First-principles data

compound	space group	system	method	remark	result	experimental value
KSmSe₂	R3̄m	at 0.5 gigapascals	GGA-PBEsol	-	DOS within ~0.2 eV of EF 2.281 states/eV per atom; mean Fermi velocity ⟨vF⟩ 0.524 10⁵ m/s; spin polarization near the Fermi level 99.99 %; highest spin moment of any atom 5.304 μB	-
TaRuGe	P6̄m2	-	HSE	-	DOS within ~0.2 eV of EF 0.358 states/eV per atom; mean Fermi velocity ⟨vF⟩ 7.837 10⁵ m/s; Voigt–Reuss–Hill shear modulus 100.8 GPa; Hill Young's modulus EH 266.1 GPa; c11 439.2 GPa; c12 242.5 GPa	-
KMnSe2	I-4m2	-	HSE	doubtful: it relaxed to a cell whose proportions differ from the given one's by over 8%	DOS within ~0.2 eV of EF 0.259 states/eV per atom; spin polarization near the Fermi level 100 %; highest spin moment of any atom 4.382 μB	-
CuPbBi	F4̄3m	at 3 gigapascals	WC	-	DOS within ~0.2 eV of EF 0.336 states/eV per atom; mean Fermi velocity ⟨vF⟩ 6.055 10⁵ m/s	-
Y₃NiGa₃Si₂	P6̄2m	-	r²SCAN	-	DOS within ~0.2 eV of EF 0.443 states/eV per atom	-
HfZrV₂Si₂	I4mm	-	GGA-PBEsol	-	DOS within ~0.2 eV of EF 0.549 states/eV per atom; Voigt–Reuss–Hill shear modulus 71.84 GPa; Hill Young's modulus EH 188.7 GPa; c11 208.4 GPa; c12 185.4 GPa; c13 97.82 GPa	-
Ti₂GeN	R3̄m	-	HSE	-	DOS within ~0.2 eV of EF 0.455 states/eV per atom; mean Fermi velocity ⟨vF⟩ 5.400 10⁵ m/s	-
Ta₄Ru₃	P6/mmm	-	MS-PBEl	-	DOS within ~0.2 eV of EF 1.421 states/eV per atom	-
NbPtCu	P6̄m2	-	BLYP	-	DOS within ~0.2 eV of EF 0.768 states/eV per atom; mean Fermi velocity ⟨vF⟩ 4.557 10⁵ m/s	-
Y₂Ti₂GeSi	P4mm	-	SCAN	-	DOS within ~0.2 eV of EF 0.958 states/eV per atom	-
Ag2CdPbS2Se2	Fmm2	-	optB88-vdW	-	DOS within ~0.2 eV of EF 0.290 states/eV per atom	-
Y₂PtCu	P4/mmm	-	GGA-PBEsol	-	DOS within ~0.2 eV of EF 0.648 states/eV per atom; mean Fermi velocity ⟨vF⟩ 5.780 10⁵ m/s; Voigt–Reuss–Hill shear modulus 38.92 GPa; Hill Young's modulus EH 103.5 GPa; c11 153.4 GPa; c12 70.05 GPa	-
SrMg₃Pd₂	P6/mmm	-	HSE	-	DOS within ~0.2 eV of EF 0.365 states/eV per atom	-
ZnWN₂	P6₃mc	-	rev-vdW-DF2	-	DOS within ~0.2 eV of EF 0.043 states/eV per atom	-
Ir3CuAl4	P4/mmm	-	MS-B86bl	-	DOS within ~0.2 eV of EF 0.324 states/eV per atom	-
AlNbPt₂	P4/mmm	-	LDA	-	DOS within ~0.2 eV of EF 0.633 states/eV per atom; mean Fermi velocity ⟨vF⟩ 4.201 10⁵ m/s; Voigt–Reuss–Hill shear modulus 85.90 GPa; Hill Young's modulus EH 230.5 GPa; c11 327.9 GPa; c12 171.4 GPa	-
TiZr₄	R3̄m	-	r²SCAN	-	DOS within ~0.2 eV of EF 1.856 states/eV per atom; ħω_p (directional average) 4.677 eV; bare in-plane plasma frequency ωp,ab 4.800 eV; c-axis unscreened plasma energy 4.422 eV; orientationally averaged ρλ figure of merit 7.464 10⁻¹⁶ Ω m²; in-plane ρλ product 7.036 10⁻¹⁶ Ω m²	-
Nb₂Ni	I4/mcm	-	r²SCAN+rVV10	-	DOS within ~0.2 eV of EF 1.088 states/eV per atom	-
Mg2AuRh	Fm-3m	-	LDA	-	DOS within ~0.2 eV of EF 0.473 states/eV per atom; mean Fermi velocity ⟨vF⟩ 6.145 10⁵ m/s	-
VMo₃	P4/mmm	-	MS2	-	DOS within ~0.2 eV of EF 0.491 states/eV per atom; mean Fermi velocity ⟨vF⟩ 6.825 10⁵ m/s	-
AlB2-type ScZn₂	-	-	HSE	-	DOS within ~0.2 eV of EF 0.471 states/eV per atom; mean Fermi velocity ⟨vF⟩ 6.420 10⁵ m/s	-
ReMoS₃Te	P3m1	-	optPBE-vdW	-	DOS within ~0.2 eV of EF 0.407 states/eV per atom; Voigt–Reuss–Hill shear modulus 26.76 GPa; Hill Young's modulus EH 66.81 GPa; c11 162.8 GPa; c12 32.71 GPa; c13 14.02 GPa	-
Mg₄Al	Immm	-	optB88-vdW	-	DOS within ~0.2 eV of EF 0.406 states/eV per atom	-
Ag₂RhCu	P4mm	-	optB88-vdW	-	DOS within ~0.2 eV of EF 1.029 states/eV per atom; mean Fermi velocity ⟨vF⟩ 3.137 10⁵ m/s; highest spin moment of any atom 0.000 μB	-
NbVCo₂Sb₂	P4̄m2	-	optB86b-vdW	-	DOS within ~0.2 eV of EF 0.955 states/eV per atom; spin polarization near the Fermi level 88.67 %; highest spin moment of any atom 1.717 μB	-
TiMoS₄	R3m	under uniaxial strain of -2.4% in the [11̄00] direction, other dimensions fixed	r²SCAN+SOC	-	DOS within ~0.2 eV of EF 0.229 states/eV per atom	-
RhIr₂	I4/mmm	lattice parameters set to RhCu₂ values	GGA-PBEsol	-	DOS within ~0.2 eV of EF 0.830 states/eV per atom; mean Fermi velocity ⟨vF⟩ 7.181 10⁵ m/s; ħω_p (directional average) 10.79 eV; bare in-plane plasma frequency ωp,ab 11.17 eV; c-axis unscreened plasma energy 9.987 eV; orientationally averaged ρλ figure of merit 3.661 10⁻¹⁶ Ω m²	-
Cd7Sn	Fm-3m	on the lattice of Ag7Sn	GGA-PBEsol	-	DOS within ~0.2 eV of EF 0.303 states/eV per atom	-
Mg2ScIn	P4/mmm	-	rVV10	-	DOS within ~0.2 eV of EF 0.601 states/eV per atom; mean Fermi velocity ⟨vF⟩ 5.347 10⁵ m/s	-
ε-tetramanganese nitride	-	under uniaxial strain of +1.5% in the [001] direction, other dimensions fixed	r²SCAN+SOC	-	DOS within ~0.2 eV of EF 0.858 states/eV per atom; highest spin moment of any atom 3.906 μB; largest magnitude of the atomic orbital moment μL 0.004 μB	unstrained Mn4N (antiperovskite, Pm-3m): ordered moment = 3.53 μB (powder, for Mn, 300 K, corner site Mn(I), neutron diffraction)
SrLa₂Hg₃	P4/mmm	+4.5% [100]/[001] shear strain	r²SCAN	-	DOS within ~0.2 eV of EF 0.918 states/eV per atom; energy difference ΔE with respect to the unstrained lattice 4.213 meV/atom; stress in shear 1.022 GPa	-
Zn₂PtAg	P4/mmm	-	optB88-vdW	-	DOS within ~0.2 eV of EF 0.241 states/eV per atom	-